At the r2SCAN level, the Si-N pair (Si_{Zr}–N_{O}) in monoclinic zirconium oxide (energetically preferred configuration in each charge state) (remark: not checked against measurements) shows a charge-state +2 relaxation volume, Fermi level pinned to the valence band edge of 1.4 Å^3 and a V_rel (q = +2, EF = CBM) of 1.7 Å^3.

At the r2SCAN level, the B-Al pair (B_{C}–Al_{Si}) in zinc-blende silicon carbide (energetically preferred configuration in each charge state) (remark: the pair may not be bound; not checked against measurements) shows a charge-state -2 relaxation volume, Fermi level pinned to the valence band edge of 9.1 Å^3, a V_rel (q = -2, EF = CBM) of 10.0 Å^3, a biaxial strain coefficient of the formation energy ((001) plane, tensile strain positive) in charge state -2, Fermi energy at the valence-band maximum of -175 meV/%, a strain sensitivity of the defect formation energy under [110] uniaxial tensile stress, signed minimum over orientations (q = -2, Fermi level at VBM) of -96 meV/% and a max ∂E_form/∂ε for [110] uniaxial stress, tension positive, maximum taken over orientations, charge state q = -2, εF = VBM of -90 meV/%.

At the HSE06 level, the Mg-C pair (Mg_{Al}–C_{Al}) in alpha-aluminium oxide (energetically preferred configuration in each charge state) (remark: not checked against measurements) shows a charge-state +1 relaxation volume, Fermi level pinned to the valence band edge of 6.9 Å^3 and a V_rel (q = +1, EF = CBM) of 15.1 Å^3.

At the HSE06 level, the vacancy-In pair (V_{N}–In_{Ga}) in wurtzite gallium(III) nitride (energetically preferred configuration in each charge state) (remark: not checked against measurements) shows a defect relaxation volume for q = 0 of 4.4 Å^3, a strain derivative of the formation energy in charge state 0 under tensile biaxial strain in the (001) plane of -4 meV/%, a strain sensitivity of the defect formation energy under [100] uniaxial tensile stress, signed minimum over orientations (q = 0) of -8 meV/% and a maximum ∂E_form/∂ε over orientations, uniaxial tension along [100] with lateral relaxation, charge state 0 of 12 meV/%.

According to HSEsol, Al on Ge's site next to Y on Ge's site in alpha-quartz GeO2 in P3121 (in its lowest form at each charge) (remark: not checked against measurements) has a defect relaxation volume for q = 0 of 15.5 Å^3, a strain derivative of the formation energy in charge state 0 under tensile biaxial strain in the (001) plane of -117 meV/%, a strain sensitivity of the defect formation energy under [100] uniaxial tensile stress, signed minimum over orientations (q = 0) of -103 meV/% and a maximum ∂E_form/∂ε over orientations, uniaxial tension along [100] with lateral relaxation, charge state 0 of 20 meV/%.

At the DD-r²SCAN level, the vacancy-Sr pair (V_{O}–Sr_{Hf}) in ferroelectric orthorhombic hafnium dioxide (energetically preferred configuration in each charge state) (remark: not checked against measurements) shows a charge-state -1 relaxation volume, Fermi level pinned to the valence band edge of 9.4 Å^3 and a V_rel (q = -1, EF = CBM) of 7.5 Å^3.

At the r2SCAN level, the Sc-Sc pair (Sc_{Al}–Sc_{Al}) in w-aluminum nitride (energetically preferred configuration in each charge state) (remark: not checked against measurements) shows a defect relaxation volume for q = 0 of 13.9 Å^3, a strain derivative of the formation energy in charge state 0 under tensile biaxial strain in the (001) plane of -372 meV/%, a strain sensitivity of the defect formation energy under [100] uniaxial tensile stress, signed minimum over orientations (q = 0) of -135 meV/% and a maximum ∂E_form/∂ε over orientations, uniaxial tension along [100] with lateral relaxation, charge state 0 of -131 meV/%.

According to r2SCAN, a Ga-on-P antisite (Ga_{P}) in zinc-blende gallium(III) phosphide in F-43m (energetically preferred configuration in each charge state) (remark: not checked against measurements) has a charge-state -1 relaxation volume, Fermi level pinned to the valence band edge of 7.5 Å^3, a V_rel (q = -1, EF = CBM) of 10.6 Å^3, a biaxial strain coefficient of the formation energy ((001) plane, tensile strain positive) in charge state -1, Fermi energy at the valence-band maximum of -47 meV/%, a strain sensitivity of the defect formation energy under [110] uniaxial tensile stress, signed minimum over orientations (q = -1, Fermi level at VBM) of -45 meV/% and a max ∂E_form/∂ε for [110] uniaxial stress, tension positive, maximum taken over orientations, charge state q = -1, εF = VBM of -1 meV/%.